At the DFT (r2SCAN) level, hexagonal Ti2Hf (P6/mmm) shows a volume of 19 Å³ per atom. At the DFT (r2SCAN) level, monoclinic Fe2GdLaO6 (Pm) shows a volume of 12 Å³ per atom.